TiNb2Al9 (space group Fmmm), at 10 GPa by LDA (VWN) -> density of states within about 0.4 eV of the Fermi level 0.274 states/eV per atom
MnPdPt2O6 (space group Cmmm) by AM05 (remark: not the ground state) -> density of states within about 0.4 eV of the Fermi level 0.201 states/eV per atom, spin polarisation near the Fermi level 4.83 %, largest spin moment on one atom 4.355 μB